First-principles data

Task: estimate the hybrid DFT (HSE06) result for orthorhombic Ti$_{20}$S$_{21}$ (#25).
Answer: computed band gap 0.00 eV

Task: estimate the DFT (r2SCAN) result for Li2Sr3CaY2Mg10N12 (C2/m).
Answer: shear modulus 84 GPa and Young's modulus 201 GPa

Task: estimate the r2SCAN+D4 result for triclinic B$_4$As$_4$S$_7$ (#2).
Answer: density 3.11 g/cm³ and energy above competing phases 44 meV/atom

Q: What does hybrid DFT (HSE06) give for orthorhombic CsKCuPO$_4$ (#19)?
A: The computed band gap is 4.19 eV.

Task: estimate the r2SCAN+rVV10 result for monoclinic PbS (#12).
Answer: energy of formation -0.60 eV/atom
In experiments on PbS (Fm-3m), the formation enthalpy is -100 kJ/mol (298 K).

Task: estimate the DFT (r2SCAN) result for the (001) monoclinic K$_2$Ra$_2$BaO$_4$ surface (#12).
Answer: semilocal electron affinity 0.61 eV and semilocal ionisation energy 2.18 eV

Q: What does r2SCANh give for orthorhombic MnF$_2$ (#60)?
A: The computed band gap is 4.27 eV.
In experiments on MnF2 (rutile, P42/mnm), the band gap is 9.0 eV.

Q: What does r2SCAN+rVV10 give for rhombohedral Zr$_3$C$_2$ (#166)?
A: The energy of formation is -0.84 eV/atom.

Task: estimate the DFT (r2SCAN) result for orthorhombic Li$_3$GaGeSe$_5$ (#33).
Answer: volume 23.7 Å³/atom

Task: estimate the r2SCAN with independent particles and HSE06's gap, at long wavelengths result for pyrope (Mg$_3$Al$_2$Si$_3$O$_{12}$) (gap: HSE06, wavelength: 589, thickness: 500).
Answer: long-wave refractive index by independent particles 1.68 and long-wave birefringence by independent particles 0.000
Measurements on it find a refractive index of 1.71 (pyrope, natural gem variety (Cape ruby)).

Q: What does DFT (r2SCAN) give for hexagonal ordered Zr$_{1.5}$Ti$_{3.5}$Si$_3$ (#189)?
A: The mean energy of a set of vacancies is 2.69 eV.

Task: estimate the DFT (r2SCAN) result for cubic Dy$_2$Pd$_2$O$_7$ (#227) (remark: 4f moments left out).
Answer: net moment 0.00 μB/atom

Q: What does DFT (PBEsol) give for orthorhombic YFeO3 (Pnma)?
A: The net moment is 0.00 μB/atom.

Task: estimate the DFT (r2SCAN) result for rhombohedral MgHfAs$_2$ (#166).
Answer: density 7.16 g/cm³, energy above competing phases -4 meV/atom, cohesive energy 4.40 eV/atom and states at Fermi level 0.15 per eV per atom

Task: estimate the r2SCAN+rVV10 result for hexagonal NbMoTcS$_6$ (#176).
Answer: net moment 0.00 μB/atom

Q: What does DFT (r2SCAN) give for Cr4GaB4 (Pmmm)?
A: The net moment is 0.00 μB/atom.